Simulation summary

formula, case, functional, remark, result
clean tungsten (110) surface, "ordered monolayer of the sulfonic acid C4H10O3S (R-SO3H → RSO3* + ½ H2, R = butyl)", optB88-vdW on rev-vdW-DF2 geometries, this kind of calculation missed its lab check, "packing density with the lowest energy per molecule (out of 3.54, 4.04 and 4.72) 4.72 molecules/nm²"
clean copper (111) surface, "ordered monolayer of the carboxylic acid C9H18O2 (R-COOH → RCOO* + ½ H2, R = octyl)", BEEF-vdW on rev-vdW-DF2 geometries, this kind of calculation missed its lab check, "packing density with the lowest energy per molecule (out of 3.64, 4.55 and 5.21) 4.55 molecules/nm²"
bare α-Al2O3(0001) slab, "ordered monolayer of the carboxylic acid C3H6O2 (R-COOH → RCOO* + H*, R = ethyl, H* on a surface anion)", r2SCAN+rVV10 on rev-vdW-DF2 geometries, "this kind of calculation missed its lab check; at one density or more, a surface atom has sunk, which raises the work function, and another form may be as low", "packing density with the lowest energy per molecule (out of 2.56, 3.41 and 5.11) 3.41 molecules/nm²"
bare m-HfO2(-111) surface, "ordered monolayer of the phosphonic acid C18H39O3P (R-PO(OH)2 → RPO3H* + H*, R = octadecyl, H* on a surface anion)", BEEF-vdW on rev-vdW-DF2 geometries, "this kind of calculation missed its lab check; at one density or more, a proton has passed between the heads, so the equation gives their average form; at one density or more, protons moved, so the layer isn't quite the equation's product", packing density with the lowest energy per molecule (out of 2.29 and 4.58) 2.29 molecules/nm²
bare TiN(100), "ordered monolayer of the amine C12H27N (R-NH2 → RNH2*, R = dodecyl)", r2SCAN+rVV10 on rev-vdW-DF2 geometries, this kind of calculation missed its lab check, "packing density with the lowest energy per molecule (out of 3.2, 3.74 and 4.48) 3.20 molecules/nm²"
pristine Cu2O(111), "ordered monolayer of the thiol C2H6S (R-SH → RS* + H*, R = ethyl, H* on a surface anion)", r2SCAN+rVV10 on rev-vdW-DF2 geometries, "this kind of calculation missed its lab check; a non-stoichiometric surface may be more stable; at one density or more, the molecules pull a cation off the surface, and may etch it; at one density or more, includes a rearrangement of the surface", packing density with the lowest energy per molecule (out of 3.23 and 4.84) 3.23 molecules/nm²
bare Mo(110), "ordered monolayer of the phosphonic acid C4H11O3P (R-PO(OH)2 → RPO3H* + ½ H2, R = butyl)", BEEF-vdW on rev-vdW-DF2 geometries, this kind of calculation missed its lab check, "packing density with the lowest energy per molecule (out of 3.58, 4.09 and 4.77) 3.58 molecules/nm²"